Calculated properties

## initially unpassivated silver (111) surface with iodine adsorbed to an areal density of 1.2 atoms/nm², 0.86 nm² cell
r2SCAN+rVV10 results
remark: from a provisional projection
mean iodine–silver ICOHP for added iodine bound to 3 silver atoms in a face-centered cubic hollow site: -0.92 eV
average ICOBI-derived bond order between an added I atom in an fcc hollow and its 3 bonded Ag neighbors: 0.17